Crystal; Space group; Case; Theory; Result
Al₄Ga₄P₃N₅; No. 121; -; PET-OMat-S (machine-learned potential); volume 14.2 Å³ per atom
W2Mo2S7Te; P3m1; neutral Mo-on-W antisite (next to 6 S), 36-atom cell; PBE0; "theoretical widest gap near the Fermi level 1.085 eV; theoretical gap between filled and empty levels 1.085 eV"
ordered SnS₁.₅Se₀.₅; No. 2; neutral point defect S_Sn (site 3 of 3), 24-atom cell, from the pure elements; PBE+D3(BJ); defect formation energy 2.83 eV
GaMoSi; No. 153; (0001) surface plane, 13.2 Å film; RPBE; density of states within about 0.2 eV of the Fermi level 0.644 states/eV per atom